An ultrathin sheet of ZrS₂ (biaxial in-plane strain ε = -0.75%) was studied in r2SCAN meta-GGA, where its mean distance to the closest neighbouring atom equals 2.564 angstrom, its separation of the outermost nuclei along the surface normal equals 2.898 angstrom, its shortest Zr–neighbor distance in the first coordination shell equals 2.564 angstrom and its longest center-to-vertex distance in the Zr coordination polyhedron equals 2.564 angstrom.
LaAgOS [I4̄m2] (in the YAgOS lattice) was studied in DFT (PBE), where its mean distance to the closest neighbouring atom equals 2.507 angstrom and its mean distance between the La site and its first-shell neighbors equals 2.619 angstrom.
WReSe₄ [Cm] (+1.6% equibiaxial strain in (100), other strain components zero) was studied in PBE+D3(BJ), where its mean distance to the closest neighbouring atom equals 2.519 angstrom, its shortest Re–neighbor distance in the first coordination shell equals 2.495 angstrom and its longest center-to-vertex distance in the Re coordination polyhedron equals 2.546 angstrom.
Within DFT (PBE), ordered Zr₀.₇₅Ti₀.₂₅N [P4/mmm] (+1.5% equibiaxial strain in (001), other strain components zero) is found to have a mean distance to the closest neighbouring atom of 2.215 angstrom, a shortest N–neighbor distance in the first coordination shell of 2.182 angstrom and a longest center-to-vertex distance in the N coordination polyhedron of 2.335 angstrom.
Within DFT (PBEsol), ScTaV2Re2 [Imm2] (+3.38% shear strain between [001] and [010]) is found to have a mean distance to the closest neighbouring atom of 2.674 angstrom, a shortest Sc–neighbor distance in the first coordination shell of 2.961 angstrom and a longest center-to-vertex distance in the Sc coordination polyhedron of 3.203 angstrom.
Within DFT (PBE), Sr₂ScTaO₆ [P4/mmm] (+1.8% [110]/[001] shear strain) is found to have a mean distance to the closest neighbouring atom of 2.143 angstrom, a shortest Sr–neighbor distance in the first coordination shell of 2.715 angstrom and a longest center-to-vertex distance in the Sr coordination polyhedron of 3.101 angstrom.
Within DFT (PBE), PtNi₃Al₄ [R3] (in the PtNi₃Ga₄ lattice) is found to have a mean distance to the closest neighbouring atom of 2.472 angstrom and an average Al-site bond length (13 nearest neighbors) of 2.733 angstrom.
Within rev-vdW-DF2, SnSeTe [P-6m2] (on the lattice of MoSeTe) is found to have a mean distance to the closest neighbouring atom of 2.936 angstrom and an average Sn-site bond length (6 nearest neighbors) of 2.953 angstrom.
Within DFT (PBEsol), Ba2ScNbO6 [Amm2] (on the lattice of Sr2ScNbO6) is found to have a mean distance to the closest neighbouring atom of 2.115 angstrom and an average Ba-site bond length (12 nearest neighbors) of 2.865 angstrom.
Within r2SCAN meta-GGA, cubic CoO [Fm3̄m] (in the FeO lattice) is found to have a mean distance to the closest neighbouring atom of 2.138 angstrom and an average Co-site bond length (6 nearest neighbors) of 2.138 angstrom.
Within rev-vdW-DF2, NbMoS₃Se [P3m1] (+2.4% equibiaxial strain in (101̄0), other strain components zero) is found to have a mean distance to the closest neighbouring atom of 2.467 angstrom, a shortest Se–neighbor distance in the first coordination shell of 2.543 angstrom and a longest center-to-vertex distance in the Se coordination polyhedron of 2.560 angstrom.
TiO2 [Fd-3m] (on the lattice of GeO2) was studied in DFT (PBE), where its mean distance to the closest neighbouring atom equals 1.725 angstrom and its average Ti-site bond length (4 nearest neighbors) equals 1.725 angstrom.
NbAlN₂ [P3m1] (in the WAlN₂ lattice) was studied in DFT (PBE), where its mean distance to the closest neighbouring atom equals 1.912 angstrom and its average Nb-site bond length (4 nearest neighbors) equals 2.091 angstrom.
WO₃ [Cmcm] was studied in DFT (PBE) (remark: doubtful), where its mean distance to the closest neighbouring atom equals 1.823 angstrom and its shortest O–neighbor distance in the first coordination shell equals 1.794 angstrom.
Within DFT-LDA, SrPbZr2O6 [Pmm2] (remark: doubtful) is found to have a mean distance to the closest neighbouring atom of 2.131 angstrom.
Ir₂PtNiSi₄ [Pm] (-3% equibiaxial strain in (100), other strain components zero) was studied in r2SCAN meta-GGA, where its mean distance to the closest neighbouring atom equals 2.337 angstrom, its shortest Ir–neighbor distance in the first coordination shell equals 2.319 angstrom and its longest center-to-vertex distance in the Ir coordination polyhedron equals 2.838 angstrom.